First-principles data

La3Ni4Si4 (I4/mmm) (compare: mixture) was studied in BEEF-vdW against the same mixture, where its BEEF-vdW decomposition energy ΔE_d (compound minus competing-phase mixture) equals 23 meV atom⁻¹.
Within BEEF-vdW against the same mixture, LuY₂Pt (Pnma) (compare: mixture) is found to have a BEEF-vdW decomposition energy ΔE_d (compound minus competing-phase mixture) of 34 meV atom⁻¹.
ScTi₁₀As₁₂ (P3m1) (compare: mixture) was studied in BEEF-vdW against the same mixture, where its BEEF-vdW decomposition energy ΔE_d (compound minus competing-phase mixture) equals 44 meV atom⁻¹.
Within BEEF-vdW against the same mixture, Co₂Rh₄AsP₂ (I4mm) (compare: mixture) is found to have a BEEF-vdW decomposition energy ΔE_d (compound minus competing-phase mixture) of 46 meV atom⁻¹.
Within BEEF-vdW against the same mixture, PdPtSi₃ (P6₃mc) (compare: mixture) is found to have a BEEF-vdW decomposition energy ΔE_d (compound minus competing-phase mixture) of 116 meV atom⁻¹.